DFT results

DFT-LDA gives cubic NaLiS (F-43m, cubic) an energy of mixing from Li2S and Na2S in the Fm-3m structure of 64.03 meV/atom.